Formula  Space group  Method  Bulk modulus B0 [GPa]
CrReOF₅·4H₂O  P2₁  r2SCAN+U+rVV10  40
CoTeO₄  P2₁/c  r²SCAN  167
Zr₅NbC₆  C2/m  r²SCAN  244
Cs₂LiVO₄  Cmc2₁  r2SCAN+rVV10  38